DFT results

dissociation of adsorbed CO₂ into CO* and O* on Si-terminated t-WSi₂(112) (tetragonal) by harmonic transition-state theory on optB88-vdW//rev-vdW-DF2 (remark: the same calculation in rev-vdW-DF2 missed its lab check on barriers) -> log10 of the forward rate constant in s⁻¹ (200 °C) 7.8, log10 of the forward rate constant in s⁻¹ (300 °C) 8.9, log10 of the forward rate constant in s⁻¹ (400 °C) 9.7, log10 of the reaction probability per collision from the gas (300 °C) -0.1